First-principles data

ZrNiBi in Cmcm, No. 63 by r²SCAN+rVV10 -> energy of exfoliation 29.9 meV/Å², per-atom exfoliation energy 66 meV per atom, single-layer electronic density of states at the Fermi energy 0.53 per eV per atom, work function of the layer 4.28 eV, monolayer thickness between outermost atomic centers 6.78 Å
FrFeP in C2/m, No. 12 by r²SCAN+rVV10 -> energy of exfoliation 16.6 meV/Å², per-atom exfoliation energy 43 meV per atom, single-layer electronic density of states at the Fermi energy 0.71 per eV per atom, work function of the layer 2.32 eV, monolayer thickness between outermost atomic centers 6.77 Å
Ga2ZrF6 in C2/m, No. 12 by r²SCAN+rVV10 -> energy of exfoliation 15.9 meV/Å², per-atom exfoliation energy 47 meV per atom, depth of the monolayer valence band maximum below the vacuum level 6.62 eV, monolayer electron affinity 2.23 eV, monolayer thickness between outermost atomic centers 5.00 Å
C2H7NaO4S2 in Pna2_1, No. 33 by r²SCAN+rVV10 -> energy of exfoliation 20.4 meV/Å², per-atom exfoliation energy 19 meV per atom, depth of the monolayer valence band maximum below the vacuum level 6.14 eV, monolayer electron affinity 1.30 eV, monolayer thickness between outermost atomic centers 12.89 Å
Ta2NbTe6 in C2/m, No. 12 by r²SCAN+rVV10 -> energy of exfoliation 24.4 meV/Å², per-atom exfoliation energy 96 meV per atom, exfoliation energy E_exf referenced to a more stable stacking sequence 26.0 meV/Å², single-layer electronic density of states at the Fermi energy 0.52 per eV per atom, work function of the layer 4.98 eV
In2Nb3Se4S2 in P-6m2, No. 187 by r²SCAN+rVV10 -> energy of exfoliation 16.8 meV/Å², per-atom exfoliation energy 16 meV per atom, exfoliation energy E_exf referenced to a more stable stacking sequence 26.3 meV/Å², single-layer electronic density of states at the Fermi energy 0.31 per eV per atom, work function of the layer 5.74 eV
Sr2Cu3 in P-3m1, No. 164 by r²SCAN+rVV10 -> energy of exfoliation 54.5 meV/Å², per-atom exfoliation energy 165 meV per atom, single-layer electronic density of states at the Fermi energy 0.73 per eV per atom, work function of the layer 2.90 eV, monolayer thickness between outermost atomic centers 4.92 Å
C13H7CdNO5 in P-1 by r²SCAN+rVV10 -> energy of exfoliation 19.5 meV/Å², per-atom exfoliation energy 31 meV per atom, depth of the monolayer valence band maximum below the vacuum level 6.22 eV, monolayer electron affinity 2.80 eV, monolayer thickness between outermost atomic centers 7.71 Å
In2ZrF6 in C2/m by r²SCAN+rVV10 -> energy of exfoliation 14.0 meV/Å², per-atom exfoliation energy 40 meV per atom, depth of the monolayer valence band maximum below the vacuum level 6.13 eV, monolayer electron affinity 2.20 eV
vanadium(IV) selenide in P-3m1, No. 164 by r²SCAN+rVV10 -> energy of exfoliation 22.7 meV/Å², per-atom exfoliation energy 76 meV per atom, single-layer electronic density of states at the Fermi energy 0.37 per eV per atom, work function of the layer 5.32 eV, M_tot (monolayer) 1.06 μB per formula unit
hafnium triselenide in Cmcm, No. 63 by r²SCAN+rVV10 -> energy of exfoliation 18.3 meV/Å², per-atom exfoliation energy 46 meV per atom, exfoliation energy E_exf referenced to a more stable stacking sequence 20.9 meV/Å²
tantalum(IV) selenide in Fmm2, No. 42 by r²SCAN+rVV10 -> energy of exfoliation 20.9 meV/Å², per-atom exfoliation energy 72 meV per atom, exfoliation energy E_exf referenced to a more stable stacking sequence 22.3 meV/Å²